crystal; space group; system; theory; result
NiCuZn2; Pmmm, No. 47; -; vdW-DF-cx; "D(E) averaged from about 0.2 eV below to about 0.2 eV above E_F 0.384 states/eV per atom; average v_F 6.844 10⁵ m/s; G_VRH 39.30 GPa; polycrystalline Young's modulus (Hill) 108.5 GPa; ν (Hill average) 0.380; aggregate compressional wave velocity V_P 4.817 km s⁻¹"
Ta; Im-3m, No. 229; at 12 GPa; r2SCAN; "D(E) averaged from about 0.2 eV below to about 0.2 eV above E_F 1.196 states/eV per atom; average v_F 6.544 10⁵ m/s"